Computed values

LiEuBi (P6$_{3}$/mmc, hexagonal) | HSE | calculated band gap: 0.00 eV
C$_{10}$HgMn$_{2}$O$_{10}$ (P$\bar{1}$, triclinic), at 1.5 GPa | sX-LDA | calculated band gap: 3.22 eV
CH$_{4}$P$_{2}$Se (P2$_{1}$2$_{1}$2, orthorhombic), at 0.5 GPa | HSE06+D3 | calculated band gap: 1.69 eV
C$_{48}$H$_{20}$Cl$_{4}$ (P$\bar{1}$, triclinic), at 2 GPa | PBEsol+D3(BJ) | calculated band gap: 1.83 eV
D022 InPd$_{3}$ | r²SCAN | calculated band gap: 0.00 eV
ordered TiRhAs$_{0.25}$P$_{0.75}$ (P$\bar{4}$3m, cubic) | r²SCAN | calculated band gap: 1.04 eV
Sc$_{2}$FeVO$_{6}$ (R3, rhombohedral), ε$_{biax}$ = -2.4% in the (0001) plane | r²SCAN | calculated band gap: 0.00 eV
RbHgNO$_{3}$Cl$_{2}$ (P6$_{3}$/mmc, hexagonal), fixed CsHgNO$_{3}$Cl$_{2}$ cell | HSE | calculated band gap: 4.79 eV